Simulation summary

[MACE-MPA-0+D3(BJ) (machine-learned potential)] In2GaAlAs4 (Pm), P substituting for As (next to 1 Ga and 3 In), 1 in 16: substitutional energy = -0.20 eV
[PET-MAD-S 1.6 (machine-learned potential)] Ag₅Cu₂ (R3̄m), indium atom occupying a silver lattice site (site 1 of 3), 1 in 20: substitutional energy = 0.00 eV
[DFT (PBEsol)] Ca3V2O8 (C2/m), W substituting for V, 1 in 8 (remark: doubtful: the cell isn't fully relaxed): substitutional energy = 2.34 eV
[r2SCAN meta-GGA] BaSc₂ZrO₆ (Pmn2₁), yttrium atom occupying a barium lattice site, 1 in 4: substitutional energy = 0.13 eV
[DFT (PBEsol)] Fr₂Na₃I₅ (C2/m), calcium atom occupying a sodium lattice site (6-fold site), 1 in 9 (remark: doubtful): substitutional energy = 0.63 eV
[r2SCAN+D4] Hg₃Se₂Te (Cc), arsenic atom occupying a tellurium lattice site, 1 in 6 (remark: doubtful: it includes the strain energy of another functional's geometry): substitutional energy = 1.03 eV
[BEEF-vdW] Ti₂PtNiGe₂ (P4̄m2), silicon atom occupying a germanium lattice site, 1 in 8 (remark: doubtful: it includes the strain energy of another functional's geometry): substitutional energy = -0.24 eV
[SOGGA] Fe₂B (I4/mcm), titanium atom occupying an iron lattice site, 1 in 16 (remark: doubtful: it includes the strain energy of another functional's geometry): substitutional energy = -0.49 eV
[DFT-LDA] CrAl5 (C2/c), Mn substituting for Cr, 1 in 6 (remark: doubtful: it includes the strain energy of another functional's geometry): substitutional energy = 0.02 eV
[DFT-LDA] Sb₂Se₂Te (R3m), germanium atom occupying a tellurium lattice site, 1 in 7: substitutional energy = 1.37 eV
[r2SCAN+D4] Ga₄Al₄NP₇ (P1), zinc atom occupying a gallium lattice site (site 1 of 4), 1 in 8: substitutional energy = 1.12 eV
[HSE06 hybrid DFT] MoCr₄Pt (F4̄3m), iron atom occupying a chromium lattice site, 1 in 16 (remark: doubtful: the cell isn't fully relaxed): substitutional energy = 0.20 eV
[DFT (PBEsol)] In4AlP4Sb (I-4m2), As substituting for P (next to 4 In), 1 in 12: substitutional energy = 0.03 eV
[PET-OMat-S (machine-learned potential)] Ti₅ZnAl₂ (C2/m), cadmium atom occupying an aluminum lattice site, 1 in 8: substitutional energy = 1.03 eV
[r2SCAN+SOC] MgZn₂S₂Te (Imm2), copper atom occupying a magnesium lattice site, 1 in 5 (remark: doubtful: it includes the strain energy of another functional's geometry): substitutional energy = 2.29 eV
[rVV10] Nb2W2STe7 (P3m1), Cl substituting for S, 1 in 4: substitutional energy = 0.69 eV